Computed values

When platinum substituting for aluminum (Pt_Al) in α-Al2O3 (R-3c) (charge -3, atom: Al with 6 O at 1.77 to 2.24 Å, 3.0 Å from the defect) is calculated with PBEsol ΔSCF on r²SCAN geometries (remark: such values missed their lab check, which had only other elements), the core-level Al 2p binding-energy shift (relative to the perfect crystal) is -1.39 eV. We ran r²SCAN on HSE06 geometries on interstitial Pt in diamond cubic Si (Fd-3m) (charge +1, spin 1/2, about C2h symmetry, nucleus: Si with 4 Si at 2.34 to 2.36 Å, 2.34 Å from the atom with the most spin, mean of 2 alike) (remark: probably depends on the cell's size) and found that its net spin on the atom (in its Voronoi cell) is 0.005 electrons.